Calculated properties

monoclinic PdTaNbS$_{6}$ (Cm), neutral point defect Pd$_\text{i}$, 27-site supercell by rev-vdW-DF2 → DOS within ~0.4 eV of E$_{F}$ 0.236 states/eV per atom
Ga4Al2N5P (P3m1) by LDA → DOS within ~0.4 eV of E$_{F}$ 0.050 states/eV per atom
monoclinic Ti$_{4}$Ta$_{2}$NbMoC$_{8}$ (Pm) by PBEsol → DOS within ~0.4 eV of E$_{F}$ 0.323 states/eV per atom, enthalpy of mixing ΔH$_{mix}$ from the R3m end members Ti$_{2}$TaNbC$_{4}$ and Ti$_{2}$TaMoC$_{4}$ -0.620 meV/atom
AuCu3-type LaTl$_{3}$, point defect Hg$_\text{Tl}$, on 1 of 24 sublattice sites by vdW-DF-cx → DOS within ~0.4 eV of E$_{F}$ 0.436 states/eV per atom
rock-salt zirconium mononitride, point defect Hf$_\text{Zr}$, on 1 of 16 sublattice sites by LDA → DOS within ~0.4 eV of E$_{F}$ 0.303 states/eV per atom
rhombohedral WTi$_{4}$C$_{5}$ (R$\bar{3}$m), point defect Ag$_\text{Ti}$ (site 2 of 2), x_Ag = 25% by PBEsol → DOS within ~0.4 eV of E$_{F}$ 0.446 states/eV per atom
cubic trivanadium silicide by r2SCAN (remark: doubtful) → DOS within ~0.4 eV of E$_{F}$ 1.092 states/eV per atom
tetragonal YCo$_{2}$Ge$_{2}$ (I4/mmm), point defect Si$_\text{Ge}$, on 1 of 10 sublattice sites by optB86b-vdW → DOS within ~0.4 eV of E$_{F}$ 0.663 states/eV per atom
beta-niobium subnitride, neutral point defect V$_\text{N}$ (site 2 of 2), 27-site supercell by PBEsol → DOS within ~0.4 eV of E$_{F}$ 0.501 states/eV per atom
cubic ordered ZnSe$_{0.75}$S$_{0.25}$ (Pm$\bar{3}$m) by PBEsol → DOS within ~0.4 eV of E$_{F}$ 0.318 states/eV per atom, highest Gamma-point phonon wavenumber of the calculated cell 191.8 cm^-1
hexagonal dinickel phosphide by LAK → DOS within ~0.4 eV of E$_{F}$ 0.473 states/eV per atom
tetragonal MnCoAl$_{2}$ (P4/mmm) by revPBE → DOS within ~0.4 eV of E$_{F}$ 0.706 states/eV per atom, spin polarisation of the electronic states near the Fermi level -55.55 %, maximum site-projected spin moment 1.697 μB